First-principles data

Crystal & Symmetry & Case & Functional & Remark & Result \\
\hline
PtAgGa$_6$ intermetallic & P$\bar{6}$m2, hexagonal & - & HSE06 & - & density of states within about 0.2 eV of the Fermi level 0.314 states/eV per atom \\
Sn2TeS2 & C2/m & - & rVV10 & - & volume 27.2 Å³ per atom \\
La6Zn4AlSi & I4/mmm & - & r²SCAN & - & density of states within about 0.4 eV of the Fermi level 0.795 states/eV per atom \\
Ti$_2$RuPtGa$_2$ intermetallic & P$\bar{6}$m2, hexagonal & - & PBEsol & - & elastic constant C33 278.2 GPa; elastic constant C44 25.51 GPa; Drude plasma energy (mean over directions) 4.541 eV; Drude plasma energy (in the basal plane) 4.277 eV; Drude plasma energy (along c) 5.026 eV; resistivity times mean free path, ρλ (mean over directions) 11.16 10⁻¹⁶ Ω m² \\
Al$_2$InPAs$_2$ & I$\bar{4}$m2, tetragonal & at a pressure of 3 GPa & PBEsol & - & calculated band gap 1.22 eV \\
Ga$_4$CdSb$_4$Te & R3m, rhombohedral & - & PET-OMat-S+D3(BJ) (machine-learned potential) & - & volume 29.9 Å³ per atom \\
GaBP$_2$ & P3m1, trigonal & +3% isotropic strain within the (0001) plane & LDA & - & energy relative to the unstrained cell 21.71 meV/atom; mean in-plane stress, positive in tension 7.194 GPa \\
AgMgSe$_2$O$_6$ & C2/m, monoclinic & - & r²SCAN & - & volume 14.7 Å³ per atom \\
Ga$_2$Ag$_2$S$_3$Te & C2, monoclinic & - & AM05 & - & mean electron mass 0.11 electron masses \\
Ca2Al2Se5 & Ima2 & - & MS-B86bl & - & mean electron mass 0.40 electron masses \\
RhAg2CsCl6 & R-3 & - & MACE-MPA-0 (machine-learned potential) & - & elastic constant C44 4.54 GPa; Poisson's ratio (Hill average) 0.339; longitudinal speed of sound in a polycrystal 2.682 km/s; transverse speed of sound in a polycrystal 1.323 km/s; elastic Debye temperature 138.9 K \\
SrCd$_3$O$_4$ (strontium cadmium oxide) & Pm$\bar{3}$m, cubic & - & OFR2 & - & energy of formation -1.54 eV per atom \\
TiNiSi$_2$ (titanium nickel silicide) & P4/nmm, tetragonal & - & PBEsol & - & bulk modulus 149 GPa \\
ordered Sn$_{0.3}$Si$_{0.7}$ & I$\bar{4}$m2, tetragonal & -1.5% isotropic strain within the (001) plane & r²SCAN & - & density of states within about 0.2 eV of the Fermi level 0.116 states/eV per atom; energy relative to the unstrained cell 4.672 meV/atom; mean in-plane stress, positive in tension -2.096 GPa \\
CaScNi2Ga2 & P-3m1 & - & LDA & - & energy of formation -0.58 eV per atom \\
WRuCoPd intermetallic & Pmmm, orthorhombic & - & LDA & doubtful: it includes the strain energy of another functional's geometry & energy of formation 0.03 eV per atom \\